{"compound": "wurtzite aluminium nitride", "system": "(Y_Al–V_Al) defect complex, charge -1, spin 1, about Cs symmetry, nucleus: Al with 4 N at 1.87 to 1.89 Å, 1.88 Å from the atom with the most spin, mean of 2 alike", "method": "hybrid DFT (HSE06)", "remark": "the isotropic part lacks core polarization", "²⁷Al principal hyperfine constant Aii (smallest in magnitude) [MHz]": -9.98, "aluminum-27 A-tensor principal value ranked second by magnitude [MHz]": -12.2, "largest-magnitude principal value of the ²⁷Al hyperfine tensor [MHz]": -12.6}